First-principles data

At the MACE-MPA-0 (machine-learned potential) level, Cd₂SnGeBi₄ [Ama2] shows a lowest optical phonon at the zone centre (negative if imaginary) of 12.83 cm⁻¹.

At the SevenNet-l3i5+D3(BJ) (machine-learned potential) level, COSe [R3m] (biaxially strained by +1.5% in the (101̄0) plane) shows a lowest optical phonon at the zone centre (negative if imaginary) of 42.08 cm⁻¹.

At the r²SCAN level, Sc₂GeO₅ [C2/c] (under uniaxial strain of +1% in the [010] direction) shows a lowest optical phonon at the zone centre (negative if imaginary) of 99.43 cm⁻¹, a mean electronic relative permittivity of 3.672 and a long-wavelength refractive index (mean over directions) of 1.916.

At the MACE-MPA-0 (machine-learned potential) level, MgCrMoO₆ [Cm] shows a lowest optical phonon at the zone centre (negative if imaginary) of 70.17 cm⁻¹.

According to SevenNet-l3i5 (machine-learned potential), Sc₅MnPd₄ [P4/mmm] has a lowest optical phonon at the zone centre (negative if imaginary) of 38.48 cm⁻¹.

According to HSE, V₄C₂SnPb [P6̄m2] has a lowest optical phonon at the zone centre (negative if imaginary) of 58.42 cm⁻¹.

At the MACE-MPA-0 (machine-learned potential) level, Pt₂Co₃Rh [Pmm2] shows a lowest optical phonon at the zone centre (negative if imaginary) of 77.97 cm⁻¹.

At the GGA-PBEsol level, Fe₃Pd₈ [C2/m] shows a lowest optical phonon at the zone centre (negative if imaginary) of 69.73 cm⁻¹.

According to PET-MAD-S 1.6 (machine-learned potential), Pb₄GeTe₅ [I4] has a lowest optical phonon at the zone centre (negative if imaginary) of -26.91 cm⁻¹.

According to GGA-PBEsol, Cu₃RuF₇ [Cm] has a lowest optical phonon at the zone centre (negative if imaginary) of 29.59 cm⁻¹.

At the GGA-PBEsol level, La₃Cu₂O₇ [I4/mmm] shows a lowest optical phonon at the zone centre (negative if imaginary) of 52.69 cm⁻¹.

According to SevenNet-0+D3(BJ) (machine-learned potential), CsNa₂TaTeSe₃ [Cm] (remark: doubtful: it relaxed to a cell whose proportions differ from the given one's by over 8%) has a lowest optical phonon at the zone centre (negative if imaginary) of 27.62 cm⁻¹.

According to PET-OMat-S (machine-learned potential), HfNb₂Si₂C₅ [P3m1] has a lowest optical phonon at the zone centre (negative if imaginary) of 47.37 cm⁻¹.

According to GGA-PBEsol, NbRu₅Al₄ [P4/mmm] has a lowest optical phonon at the zone centre (negative if imaginary) of 75.58 cm⁻¹.

At the DFT-LDA level, ZrTlAl2 [P4/mmm] shows a lowest optical phonon at the zone centre (negative if imaginary) of 96.72 cm⁻¹.

At the HSE level, ScAuTe₂ [R3̄m] shows a lowest optical phonon at the zone centre (negative if imaginary) of 14.40 cm⁻¹.